Simulation summary

Task: estimate the DD-RSH-CAM result for Ba3H2Si2O6 (R-3m, rhombohedral).
Answer: calculated DD-RSH-CAM band gap 7.65 eV